At the rev-vdW-DF2 level, Pd3Ta2Te5 (Pnma) shows a volume per atom of 24.5 Å³ per atom.
At the DFT (r2SCAN) level, BiO7Y3 (Pnma) shows a calculated VBM–CBM gap of 2.19 eV.
According to DFT (r2SCAN), OSb2Ti4 (I4/mmm) has a calculated VBM–CBM gap of 0.00 eV.
According to derived from a search for surface states (r2SCAN+rVV10), CdZnBe2Te4 (P21) (remark: may differ on a face or cut of like energy) has a semilocal E_g(surface)/E_g(bulk) of 100 %.
According to DFT (r2SCAN), CsErS2 (R-3m) has an enthalpy of formation of -2.14 eV atom⁻¹.
At the DFT (r2SCAN) level, CaIn3Na3O9Sr2 (C2) shows a density of 5.30 g/cm3 and an atomization energy per atom of 4.55 eV atom⁻¹.
According to DFT (r2SCAN), Sc5In7Sn8 (P4/m) has a shear modulus μ of 13 GPa and an E of 36 GPa.
At the HSE06, as a correction to r2SCAN+rVV10 level, the (010) surface of Li3InSiSe5 (Pna21) (against: water) (remark: from the mean of two faces 0.3 eV apart) shows a HSE06 ionization potential of 6.77 eV and an electron affinity (EA) from the HSE06 hybrid functional of 3.69 eV.
According to DFT (r2SCAN), Ba2O5Sc2 (Pbam) has a volume per atom of 15.6 Å³ per atom.
At the RPBE level, a (121)-oriented MnPd4 surface (I4/m) shows an E_ads(H) from RPBE of -0.38 eV.
According to hybrid DFT (HSE06), BeAl2SnN4 (Pmc21) has a bulk modulus calculated with the HSE06 hybrid functional of 191 GPa, an elastic shear modulus μ at the HSE06 level of 116 GPa and an elastic modulus E at the HSE06 level of 289 GPa.
At the hybrid DFT (HSE06) level, Ba3Rh2O9 (P63/mmc) shows a calculated minimum vertical gap between the valence and conduction bands of 2.20 eV.
At the LDA against the same mixture relaxed again level, Be2C2Ta (P-3m1) (compare: mixture) shows a formation energy with respect to competing phases (LDA) of 55 meV per atom.
According to hybrid DFT (HSE06), Na2Zn2Al7P9 (Imm2) has a calculated minimum vertical gap between the valence and conduction bands of 1.94 eV.
At the DFT (r2SCAN) level, Fe8NiTe8 (Cmm2) shows a density of 6.41 g/cm3, an energy relative to competing phases of 30 meV per atom, an atomization energy per atom of 3.65 eV atom⁻¹ and a total density of states (TDOS) at E_F of 0.31 per eV per atom.
According to r2SCAN+rVV10, As2Ca3Pb2Se2 (P-3m1) has a density of 5.70 g/cm3 and an atomization energy per atom of 4.11 eV atom⁻¹.